Computed values

PBEsol gives the (10-10) surface of La2Pd4CdPb in P-3m1 (12.1 Å film) an E_surf of 1.32 J m⁻².

PBE0 predicts that Ge1 O8 Sn1 Ti2 in No. 71 has a computed min. direct gap of 3.976 eV.

PBEsol predicts that As1 In3 P1 Sb1(100) surface in No. 44 (4.4 Å thick) has an E_surf of 0.45 J m⁻².

PBEsol predicts that V substituting for Cr in W2MoCrN4 in P-3m1 (1 in 4) (remark: doubtful) has an energy of substitution of -1.37 eV.